DFT results

crystal & space group & functional & optical reflectivity R at 450 nm [%] & optical reflectivity R at 550 nm [%] & optical reflectivity R at 633 nm [%] & optical reflectivity R at 650 nm [%] \\
\hline
tetragonal Ti$_{3}$NiRu$_{2}$ & P4/mmm & r2SCAN & 55 & 53 & 54 & 54 \\
LaAu4GaAl8 & I4/mmm & r2SCAN & 46 & 42 & 42 & 43 \\
monoclinic BiHfSe & C2/m & r2SCAN+rVV10 & 42 & 45 & 50 & 51 \\
Pd2AgBi & P4/mmm & r2SCAN & 59 & 61 & 59 & 58 \\